When In2Ni4Sr3 [C2/m, no. 12] is calculated with r2SCAN, the electrons per atom (filled shells, Ni 3d) is 9.0, the band centre from the Fermi level (filled shells, Ni 3d) is -1.41 eV, the electrons per atom (filled shells, In 5s) is 1.5, the band centre from the Fermi level (filled shells, In 5s) is -5.96 eV, the electrons per atom (filled shells, In 5p) is 2.9 and the band centre from the Fermi level (filled shells, In 5p) is -2.33 eV.

When Cu6LuO8 [Fm-3m, no. 225] is calculated with r2SCAN, the electrons per atom (filled shells, Lu 5d) is 1.2, the band centre from the Fermi level (filled shells, Lu 5d) is -4.72 eV, the electrons per atom (filled shells, Lu 4f) is 14, the band centre from the Fermi level (filled shells, Lu 4f) is -2.52 eV, the electrons per atom (filled shells, Cu 3d) is 9.2 and the band centre from the Fermi level (filled shells, Cu 3d) is -3.04 eV.

When C4H11AuBIN2 [P-1, no. 2] is calculated with r2SCAN+rVV10, the electrons per atom (filled shells, N 2p) is 3.0, the band centre from the valence band top (filled shells, N 2p) is -6.42 eV, the electrons per atom (filled shells, H 1s) is 0.7, the band centre from the valence band top (filled shells, H 1s) is -5.77 eV, the electrons per atom (filled shells, Au 5d) is 9.6 and the band centre from the valence band top (filled shells, Au 5d) is -3.49 eV.

We ran r2SCAN+rVV10 on AuAg5Te6 [P-1, no. 2] and found that its electrons per atom (filled shells, Ag 4d) is 9.8, its band centre from the Fermi level (filled shells, Ag 4d) is -4.53 eV, its electrons per atom (filled shells, Au 5d) is 9.6, its band centre from the Fermi level (filled shells, Au 5d) is -4.70 eV, its electrons per atom (filled shells, Te 5s) is 1.9 and its band centre from the Fermi level (filled shells, Te 5s) is -11.48 eV.

We ran r2SCAN on Zr2Cu2GeSiP2 [P-4m2] and found that its electrons per atom (filled shells, Zr 4d) is 3.2, its band centre from the Fermi level (filled shells, Zr 4d) is -3.24 eV, its electrons per atom (filled shells, Cu 3d) is 9.7, its band centre from the Fermi level (filled shells, Cu 3d) is -4.06 eV, its electrons per atom (filled shells, Ge 4s) is 1.3 and its band centre from the Fermi level (filled shells, Ge 4s) is -9.31 eV.

When MgRhSn [P4/nmm] is calculated with r2SCAN, the electrons per atom (filled shells, Rh 4d) is 8.6, the band centre from the Fermi level (filled shells, Rh 4d) is -2.82 eV, the electrons per atom (filled shells, Sn 5s) is 1.6, the band centre from the Fermi level (filled shells, Sn 5s) is -7.80 eV, the electrons per atom (filled shells, Sn 5p) is 3.2 and the band centre from the Fermi level (filled shells, Sn 5p) is -3.14 eV.

When ordered W0.75Mo0.25Se2 [P-6m2, no. 187] is calculated with r2SCAN+rVV10, the electrons per atom (filled shells, W 5d) is 5.0, the band centre from the valence band top (filled shells, W 5d) is -3.19 eV, the electrons per atom (filled shells, Mo 4d) is 5.2, the band centre from the valence band top (filled shells, Mo 4d) is -3.09 eV, the electrons per atom (filled shells, Se 4p) is 4.2 and the band centre from the valence band top (filled shells, Se 4p) is -3.72 eV.

When Ga2AuMg2 [C2/m, no. 12] is calculated with r2SCAN, the electrons per atom (filled shells, Au 5d) is 9.6, the band centre from the Fermi level (filled shells, Au 5d) is -5.57 eV, the electrons per atom (filled shells, Ga 4s) is 1.4, the band centre from the Fermi level (filled shells, Ga 4s) is -6.45 eV, the electrons per atom (filled shells, Ga 4p) is 2.9 and the band centre from the Fermi level (filled shells, Ga 4p) is -3.08 eV.